Q: What does ωB97M-V without VV10//ωB97X-D3(BJ) give for gaseous SiF4(PMe3) (name: tetrafluoro(trimethylphosphine)silicon)?
A: The molecular dipole moment is 7.07 D.

Task: estimate the ωB97X-D3(BJ) result for gaseous Si(OH)(OSiH3)2(OC(O)(CH3)).
Answer: molecular dipole moment 2.15 D

Q: What does ωB97M-V without VV10//ωB97X-D3(BJ) give for gaseous CHBrI2 (name: bromodiiodomethane)?
A: The molecular dipole moment is 0.70 D.

Q: What does PBE0-D3(BJ) give for gaseous PMe2(NMe2)?
A: The μ is 1.39 D, the HOMO level is -6.29 eV, the calculated energy difference between the LUMO and the HOMO is 6.07 eV, the E_ZPE is 414.6 kJ mol⁻¹, the standard molar entropy S°_m(298 K) is 385 J/(mol K) and the harmonic wavenumber of the strongest infrared band is 2973 cm-1.

Task: estimate the scalar-relativistic r2SCAN result for a free pair of neutral beryllium and chlorine atoms (lowest electronic state found, positive if the Cl end is positive).
Answer: dipole moment at a separation of 0.3 Å 2.96 D, dipole moment at a separation of 0.35 Å -2.77 D, dipole moment at a separation of 0.4 Å -2.40 D, dipole moment at a separation of 0.45 Å -2.09 D, dipole moment at a separation of 0.5 Å -1.84 D and dipole moment at a separation of 0.6 Å -1.54 D

Q: What does ωB97M-V without VV10//ωB97X-D3(BJ) give for gaseous Ru(CO)2(PH3) (name: dicarbonyl(phosphine)ruthenium)?
A: The molecular dipole moment is 4.90 D.

Q: What does ωB97X-D3(BJ) give for gaseous SiH3Br?
A: The molecular dipole moment is 1.37 D.

Task: estimate the PBE0-D3(BJ) result for gaseous GeF3.
Answer: μ 2.11 D, HOMO level -8.82 eV, calculated energy difference between the LUMO and the HOMO 3.75 eV, E_ZPE 16.8 kJ mol⁻¹, standard molar entropy S°_m(298 K) 300 J/(mol K) and harmonic wavenumber of the strongest infrared band 719 cm-1